Crystal	Space group	Case	Functional	Remark	Result
LaIr3Rh2	P6/mmm	-	PBEsol+DMFT	-	largest long-lived d-shell local moment in the paramagnetic state 0.112 μB; maximum equal-time d-shell moment 1.257 μB; quasiparticle mass renormalization 1.086
MgMnNi4Au2N2	I4/mmm	-3% biaxial strain in the (100) plane, other dimensions held	PBEsol+DMFT	not the ground state	largest long-lived d-shell local moment in the paramagnetic state 3.294 μB; maximum equal-time d-shell moment 3.495 μB
PdNi2Ga	P4/mmm	-0.8% biaxial strain in the (110) plane	PBEsol+DMFT	-	largest long-lived d-shell local moment in the paramagnetic state 0.255 μB; maximum equal-time d-shell moment 1.017 μB; quasiparticle mass renormalization 1.947
Fe5Al4Si	P4/mmm	-	PBEsol+DMFT	-	largest long-lived d-shell local moment in the paramagnetic state 0.576 μB; maximum equal-time d-shell moment 1.716 μB; quasiparticle mass renormalization 1.612
PdSe2Br6	P-1	at 2 GPa	PBEsol+DMFT	-	largest long-lived d-shell local moment in the paramagnetic state 0.000 μB; maximum equal-time d-shell moment 0.791 μB
infinite-layer SrCuO2	P4/mmm	-	PBEsol+DMFT	-	largest long-lived d-shell local moment in the paramagnetic state 0.163 μB; maximum equal-time d-shell moment 0.749 μB; quasiparticle mass renormalization 1.602
ordered Hf0.25Ti0.75N	Pmmm	-	PBEsol+DMFT	-	largest long-lived d-shell local moment in the paramagnetic state 0.108 μB; maximum equal-time d-shell moment 1.445 μB; quasiparticle mass renormalization 1.185
fluorite-type CoSi2	-	-	PBEsol+DMFT	-	largest long-lived d-shell local moment in the paramagnetic state 0.036 μB; maximum equal-time d-shell moment 1.273 μB; quasiparticle mass renormalization 1.106